DFT results

| Crystal | Space group | Method | Remark | Formation energy per atom [eV per atom] | expt. |
|---|---|---|---|---|---|
| MgZnO$_2$ | P3m1, no. 156 | r²SCAN | doubtful: it includes the strain energy of another functional's geometry | -2.29 | - |
| Ge$_2$As$_2$STe$_4$ | Cm, no. 8 | PBEsol | doubtful: it includes the strain energy of another functional's geometry | -0.01 | - |
| Rb$_2$TeBrF$_6$ | Fm$\bar{3}$m, no. 225 | WC | doubtful: it includes the strain energy of another functional's geometry | -2.07 | - |
| TlI-type AgCl | - | SevenNet-l3i5 (machine-learned potential) | - | -0.42 | AgCl (Fm-3m): formation enthalpy -127 kJ/mol (298.15 K) |
| Si$_5$Sn | R32, no. 155 | PBE | - | 0.53 | - |
| ZrHfS4 | P3m1 | rev-vdW-DF2 | - | -1.71 | - |
| CsCl-type RhIn | - | MACE-MPA-0 (machine-learned potential) | - | -0.45 | - |
| WSiC$_2$ | P3m1, no. 156 | PET-OMat-S (machine-learned potential) | - | 0.23 | - |
| Pt$_5$IrGe$_2$Si | Pm, no. 6 | PBEsol | doubtful: it includes the strain energy of another functional's geometry | -0.39 | - |
| AlBNSb | P$\bar{6}$m2, no. 187 | PBE+D3(BJ) | - | 0.33 | - |
| InGaTe$_2$ | P6$_3$mc, no. 186 | PBE+D4 | - | -0.37 | - |
| BaO$_2$ | Pnma, no. 62 | r²SCAN | - | -2.12 | BaO2 (I4/mmm): formation enthalpy -629.7 kJ/mol (298 K) |